DFT results

At the r2SCAN level, La substituting for Sc in Sc3Ir2Ga3 (space group P31m) (1 in 9) shows a substitution energy of 0.23 eV. At the HSE06+D3(BJ) level, Bi substituting for Mo (site 1 of 2) in TaWMo2Se8 (space group Cm) (1 in 4) (remark: doubtful: the cells may differ in a second way, such as a distortion that only some of them made, so their differences needn't come from the stated change) shows a substitution energy of 5.34 eV. According to HSE06, the Sb_{Te} defect (site 2 of 3) in SnSiTe₃ (space group P1̄, triclinic) (substitution level 1/18) (remark: doubtful: it includes the strain energy of another functional's geometry) has a substitution energy of 1.27 eV. According to r2SCAN+rVV10, the Ni_{Al} defect (site 3 of 3) in FeAl₆ (space group Cmcm, orthorhombic) (substitution level 1/24) has a substitution energy of -0.15 eV. According to r2SCAN+SOC, the Si_{Ga} defect in LaPt₄CuGa₂ (space group R3̄m, rhombohedral) (substitution level 1/8) has a substitution energy of -0.17 eV. At the HSE06 level, Ta substituting for Ti in TiNi4Cu3 (space group Fmmm) (1 in 4) shows a substitution energy of 0.37 eV. At the r2SCAN level, Fe substituting for Ni (4-fold site) in Ca2CoNi3As4 (space group C222) (1 in 9) shows a substitution energy of 0.58 eV. At the r2SCAN+SOC level, the Ta_{Zr} defect (site 3 of 3) in HfZr₅P₆ (space group C2/m, monoclinic) (substitution level 1/15) (remark: doubtful: it includes the strain energy of another functional's geometry) shows a substitution energy of 2.13 eV. At the SevenNet-0 (machine-learned potential) level, the Cd_{Y} defect in BaYF₅ (space group C2/c, monoclinic) (substitution level 1/4) shows a substitution energy of 9.62 eV. At the PBEsol level, In substituting for Au (12-fold site) in Sr2Pd5Au5 (space group Pmmm) (1 in 10) shows a substitution energy of -0.50 eV. According to r2SCAN, the Ti_{Sc} defect in Lu₂ScAlO₆ (space group C2/m, monoclinic) (substitution level 1/4) has a substitution energy of 1.70 eV. At the PBEsol level, the As_{S} defect (site 3 of 4) in Ca₂GeS₄ (space group P2₁, monoclinic) (substitution level 1/16) shows a substitution energy of 2.38 eV. According to r2SCAN, Nb substituting for Pt in Sr3CuPtO6 (space group C2/c) (1 in 4) (remark: not the ground state; doubtful) has a substitution energy of -6.75 eV. At the HSE06 level, the Se_{Te} defect in Pd₂MnTe₄ (space group I4₁/amd, tetragonal) (substitution level 1/16) (remark: doubtful: it includes the strain energy of another functional's geometry) shows a substitution energy of -0.03 eV. According to AM05, the Ag_{As} defect in famatinite-type Cu₃AsSe₄ (substitution level 1/4) (remark: doubtful: it includes the strain energy of another functional's geometry) has a substitution energy of 0.71 eV. At the PBEsol level, the Sb_{Ge} defect in Zr₂TiGeO₈ (space group P2, monoclinic) (substitution level 1/4) (remark: doubtful: two programs disagree under PBEsol) shows a substitution energy of 1.61 eV. At the HSE06 level, the As_{Al} defect (site 2 of 2) in D022 TaAl₃ (substitution level 1/27) shows a substitution energy of 1.43 eV. At the PBEsol level, Sn substituting for Ge in SrGeP2O8 (space group C2/m) (1 in 4) shows a substitution energy of 0.01 eV. At the HSE06 level, Sb substituting for Te (site 2 of 2) in RbScTe2 (space group R3m) (1 in 14) (remark: doubtful: it includes the strain energy of another functional's geometry) shows a substitution energy of 2.43 eV. According to PET-OMat-S+D3(BJ) (machine-learned potential), the Sc_{Hf} defect (4-fold site) in ordered Hf₀.₅Zr₀.₅S₁.₅Te₀.₅ (space group P2/m, monoclinic) (substitution level 1/4) has a substitution energy of -0.09 eV. At the HSE06 level, the Si_{V} defect in Cr3Si-type V₃Ge (substitution level 1/24) shows a substitution energy of -0.27 eV. At the BEEF-vdW level, the Au_{Pt} defect in L1₂-ordered Pt₃Ag (substitution level 1/24) (remark: doubtful: it includes the strain energy of another functional's geometry) shows a substitution energy of 0.18 eV. At the r2SCAN level, the Ta_{Ti} defect in TiW₆ (space group R3̄m, rhombohedral) (substitution level 1/4) (remark: doubtful) shows a substitution energy of 0.08 eV. At the PBEsol level, the Mn_{Cr} defect (8-fold site) in Cr₅Ge₃C (space group P6₃/mcm, hexagonal) (substitution level 1/20) shows a substitution energy of -0.12 eV. According to PET-OMat-S+D3(BJ) (machine-learned potential), the Br_{I} defect in ZrVI₆ (space group P3̄1m, trigonal) (substitution level 1/18) (remark: not the ground state) has a substitution energy of -0.48 eV. At the r2SCAN+rVV10 level, Cu substituting for Pt (next to 8 Co, 2 Nb and 2 Ti) in Ti2NbCo6Pt3 (space group Pm) (1 in 6) (remark: doubtful: it includes the strain energy of another functional's geometry) shows a substitution energy of -0.07 eV. At the PET-OMat-S (machine-learned potential) level, Pb substituting for Al (6-fold site) in MgGaAlO4 (space group Cm) (1 in 8) shows a substitution energy of 6.91 eV. At the PBEsol level, Cu substituting for Zn in MgHgZn2Se4 (space group I-42m) (1 in 8) shows a substitution energy of 1.56 eV. According to r2SCAN, the Si_{Sn} defect (next to 1 Bi and 5 Sb) in Sn₅BiSb₄ (space group Fmmm, orthorhombic) (substitution level 1/15) has a substitution energy of 0.87 eV. According to r2SCAN+D3(BJ), the Si_{Sb} defect in stibioclaudetite (SbAsO₃) (substitution level 1/8) has a substitution energy of -0.94 eV. At the PBEsol level, Sb substituting for Se in ZnSe (space group P42/mnm) (1 in 16) shows a substitution energy of 2.55 eV. According to vdW-DF3-opt2, the P_{B} defect in YB₆ (space group Pm3̄m, cubic) (substitution level 1/48) (remark: doubtful: it includes the strain energy of another functional's geometry) has a substitution energy of 3.39 eV.